First-principles data

non-polar orthorhombic (Pbcn) HfO2 with Lu on 6.25% of the cation sites and compensating vacancies on 1.56% of the O sites, clamped to the polar phase's (001) plane at -2% biaxial strain, in its own lowest orientation, one quasi-random Hf30Lu2O63 cell / r2SCAN (remark: not checked against measurements) / pseudocubic short-axis length: 4.940 Å / intermediate-length cell edge in the pseudocubic setting: 5.149 Å / longest pseudocubic lattice constant: 5.724 Å
(La,Sc):ZrO2, tetragonal P42/nmc, 6.25% La plus 6.25% Sc cation-site substitution with compensating vacancies on 3.12% of O sites, fully relaxed Zr28La2Sc2O62 supercell, one special quasi-random structure / LDA (remark: not checked against measurements; the tetragonal cell is distorted, and is tetragonal only on average) / pseudocubic short-axis length: 5.069 Å / intermediate-length cell edge in the pseudocubic setting: 5.071 Å / longest pseudocubic lattice constant: 5.115 Å
polar orthorhombic (Pca21) HfO2 with Ti on 6.25% of the cation sites, in-plane cell vectors of the polar phase's (001) plane scaled by +1% biaxial strain, own orientation of lowest energy, one special quasi-random Hf30Ti2O64 cell / LDA (remark: not checked against measurements) / pseudocubic short-axis length: 4.931 Å / intermediate-length cell edge in the pseudocubic setting: 5.008 Å / longest pseudocubic lattice constant: 5.222 Å
antipolar Pbca phase of Hf0.5Zr0.5O2 with 12.5% Ce substitution on the cation sublattice, in-plane cell vectors of the polar phase's (001) plane scaled by +2% biaxial strain, own orientation of lowest energy, one special quasi-random Hf14Zr14Ce4O64 cell / r2SCAN (remark: not checked against measurements) / pseudocubic short-axis length: 5.004 Å / intermediate-length cell edge in the pseudocubic setting: 5.207 Å / longest pseudocubic lattice constant: 5.411 Å
strontium and niobium co-doped ZrO2, monoclinic P21/c polymorph, 3.12% and 6.25% of cation sites respectively, fully relaxed Zr29Nb2SrO64 supercell, one special quasi-random structure / LDA (remark: not checked against measurements) / pseudocubic short-axis length: 5.087 Å / intermediate-length cell edge in the pseudocubic setting: 5.188 Å / longest pseudocubic lattice constant: 5.235 Å
antipolar orthorhombic (Pbca) Hf0.5Zr0.5O2 with Ge on 3.12% of the cation sites and Ti on 3.12% of the cation sites, stress-free, one quasi-random Hf15Zr15GeTiO64 cell / LDA (remark: not checked against measurements) / pseudocubic short-axis length: 4.954 Å / intermediate-length cell edge in the pseudocubic setting: 5.002 Å / longest pseudocubic lattice constant: 5.170 Å
Ca-substituted m-phase Hf0.75Zr0.25O2 (P21/c) with a Ca cation fraction of 3.12% and a compensating O-vacancy fraction of 1.56%, fully relaxed Hf23Zr8CaO63 supercell, one special quasi-random structure / PBEsol (remark: not checked against measurements) / pseudocubic short-axis length: 5.118 Å / intermediate-length cell edge in the pseudocubic setting: 5.187 Å / longest pseudocubic lattice constant: 5.290 Å
antipolar Pbca-HfO2 with 6.25% of the host cations replaced by praseodymium and 1.56% of the oxygen sites left vacant to compensate, fully relaxed Hf30Pr2O63 supercell, one special quasi-random structure / LDA (remark: not checked against measurements) / pseudocubic short-axis length: 4.993 Å / intermediate-length cell edge in the pseudocubic setting: 5.040 Å / longest pseudocubic lattice constant: 5.199 Å
erbium-doped HfO2 in the polar Pca2_1 phase, Er on 6.25% of cation sites with compensating V_O on 1.56% of O sites, in-plane cell vectors of the polar phase's (111) plane scaled by -2% biaxial strain, own orientation of lowest energy, one special quasi-random Hf30Er2O63 cell / LDA (remark: not checked against measurements) / pseudocubic short-axis length: 4.966 Å / intermediate-length cell edge in the pseudocubic setting: 4.995 Å / longest pseudocubic lattice constant: 5.145 Å
antipolar orthorhombic (Pbca) Hf0.5Zr0.5O2 with Ba on 3.12% of the cation sites and compensating vacancies on 1.56% of the O sites, clamped to the polar phase's (111) plane at +3% biaxial strain, in its own lowest orientation, one quasi-random Zr16Hf15BaO63 cell / r2SCAN (remark: not checked against measurements) / pseudocubic short-axis length: 5.121 Å / intermediate-length cell edge in the pseudocubic setting: 5.169 Å / longest pseudocubic lattice constant: 5.341 Å
scandium-doped HfO2 in the polar Pca2_1 phase, Sc on 6.25% of cation sites with compensating V_O on 1.56% of O sites, in-plane cell vectors of the polar phase's (001) plane scaled by 0% biaxial strain, own orientation of lowest energy, one special quasi-random Hf30Sc2O63 cell / r2SCAN (remark: not checked against measurements) / pseudocubic short-axis length: 5.030 Å / intermediate-length cell edge in the pseudocubic setting: 5.070 Å / longest pseudocubic lattice constant: 5.240 Å
strontium-doped HfO2 in the polar Pca2_1 phase, Sr on 6.25% of cation sites with compensating V_O on 3.12% of O sites, in-plane cell vectors of the polar phase's (111) plane scaled by -2% biaxial strain, own orientation of lowest energy, one special quasi-random Hf30Sr2O62 cell / r²SCAN+rVV10 (remark: not checked against measurements) / pseudocubic short-axis length: 4.992 Å / intermediate-length cell edge in the pseudocubic setting: 5.071 Å / longest pseudocubic lattice constant: 5.220 Å
HfO2 in the tetragonal P42/nmc phase with Se at an anion-site fraction of 1.56%, no external stress, supercell composition Hf32O63Se / r²SCAN+rVV10 (remark: not checked against measurements; the tetragonal cell is distorted, and is tetragonal only on average) / pseudocubic short-axis length: 5.085 Å / intermediate-length cell edge in the pseudocubic setting: 5.108 Å / longest pseudocubic lattice constant: 5.257 Å
tetragonal (P42/nmc) ZrO2 with Y on 6.25% of the cation sites and W on 3.12% of the cation sites, stress-free, one quasi-random Zr29Y2WO64 cell / LDA (remark: not checked against measurements) / pseudocubic short-axis length: 5.051 Å / intermediate-length cell edge in the pseudocubic setting: 5.051 Å / longest pseudocubic lattice constant: 5.110 Å
polar orthorhombic (Pca21) Hf0.5Zr0.5O2 with Zn on 3.12% of the cation sites and compensating vacancies on 1.56% of the O sites, clamped to the polar phase's (001) plane at 0% biaxial strain, in its own lowest orientation, one quasi-random Zr16Hf15ZnO63 cell / r2SCAN (remark: not checked against measurements) / pseudocubic short-axis length: 5.049 Å / intermediate-length cell edge in the pseudocubic setting: 5.090 Å / longest pseudocubic lattice constant: 5.260 Å
barium-doped HfO2 in the polar Pca2_1 phase, Ba on 6.25% of cation sites with compensating V_O on 3.12% of O sites, in-plane cell vectors of the polar phase's (001) plane scaled by 0% biaxial strain, own orientation of lowest energy, one special quasi-random Hf30Ba2O62 cell / PBEsol (remark: not checked against measurements) / pseudocubic short-axis length: 5.016 Å / intermediate-length cell edge in the pseudocubic setting: 5.101 Å / longest pseudocubic lattice constant: 5.273 Å
Sr-substituted Pbca ZrO2 (3.12% of cation sites) carrying both compensating (1.56%) and uncompensated (3.12%) vacancies on the O sublattice, fully relaxed Zr31SrO61 supercell, one special quasi-random structure / LDA (remark: not checked against measurements) / pseudocubic short-axis length: 4.987 Å / intermediate-length cell edge in the pseudocubic setting: 5.041 Å / longest pseudocubic lattice constant: 5.210 Å
antipolar Pbca-ZrO2 with 6.25% of the host cations replaced by europium and 1.56% of the oxygen sites left vacant to compensate, fully relaxed Zr30Eu2O63 supercell, one special quasi-random structure / r2SCAN (remark: not checked against measurements) / pseudocubic short-axis length: 5.067 Å / intermediate-length cell edge in the pseudocubic setting: 5.132 Å / longest pseudocubic lattice constant: 5.288 Å
polar orthorhombic (Pca21) Hf0.5Zr0.5O2 with Y on 12.5% of the cation sites and compensating vacancies on 3.12% of the O sites, clamped to the polar phase's (001) plane at -2% biaxial strain, in its own lowest orientation, one quasi-random Hf14Zr14Y4O62 cell / r²SCAN+rVV10 (remark: not checked against measurements) / pseudocubic short-axis length: 4.977 Å / intermediate-length cell edge in the pseudocubic setting: 5.150 Å / longest pseudocubic lattice constant: 5.296 Å
Pbcn-phase Hf0.75Zr0.25O2 with Mg substituting 6.25% of the cations, compensated by O vacancies at 3.12% of O sites, fully relaxed Hf23Zr7Mg2O62 supercell, one special quasi-random structure / r2SCAN (remark: not checked against measurements) / pseudocubic short-axis length: 4.925 Å / intermediate-length cell edge in the pseudocubic setting: 5.228 Å / longest pseudocubic lattice constant: 5.711 Å
antipolar Pbca-HfO2 with 6.25% of the host cations replaced by gadolinium and 1.56% of the oxygen sites left vacant to compensate, in-plane cell vectors of the polar phase's (001) plane scaled by -3% biaxial strain, own orientation of lowest energy, one special quasi-random Hf30Gd2O63 cell / LDA (remark: not checked against measurements) / pseudocubic short-axis length: 4.846 Å / intermediate-length cell edge in the pseudocubic setting: 5.043 Å / longest pseudocubic lattice constant: 5.248 Å
polar orthorhombic (Pca21) Hf0.5Zr0.5O2 with La on 12.5% of the cation sites and compensating vacancies on 3.12% of the O sites, clamped to the polar phase's (001) plane at 0% biaxial strain, in its own lowest orientation, one quasi-random Hf14Zr14La4O62 cell / r²SCAN+rVV10 (remark: not checked against measurements) / pseudocubic short-axis length: 5.112 Å / intermediate-length cell edge in the pseudocubic setting: 5.161 Å / longest pseudocubic lattice constant: 5.287 Å
Hf0.5Zr0.5O2 in the centrosymmetric orthorhombic Pbcn structure with aluminum substituting for 3.12% of the cations and hydrogen for 1.56% of the anions, fully relaxed Zr16Hf15AlO63H supercell, one special quasi-random structure / r²SCAN+rVV10 (remark: not checked against measurements) / pseudocubic short-axis length: 4.950 Å / intermediate-length cell edge in the pseudocubic setting: 5.185 Å / longest pseudocubic lattice constant: 5.666 Å
polar orthorhombic (Pca21) ZrO2, epitaxially strained to the (011) plane of the polar phase at +3% biaxial strain, in its own lowest-energy orientation / r²SCAN+rVV10 (remark: not checked against measurements) / pseudocubic short-axis length: 5.074 Å / intermediate-length cell edge in the pseudocubic setting: 5.114 Å / longest pseudocubic lattice constant: 5.429 Å